* D022 VAl3 (I4/mmm), +1% biaxial strain in the (001) plane: GGA-PBEsol (remark: doubtful) N(E) within ~0.2 eV of E_F 0.213 states/eV per atom